Simulation summary

Within rev-vdW-DF2, an ordered monolayer of the phosphonic acid C12H27O3P (R-PO(OH)2 → RPO3* + H2, R = dodecyl) on pristine Cu(111) (surface density 3.64 molecules per nm², 1 in each cell) (remark: this kind of calculation missed its lab check; such tilts were far too large) is found to have a tilt of the tails from the surface normal of 49 degrees.